Calculated properties

1. Ca2Hg3Ge (space group R-3m): PBE+D3(BJ) (remark: doubtful: the k-mesh, or the interpolation on it, may be too coarse) DOS within ~0.2 eV of E_F 0.468 states/eV per atom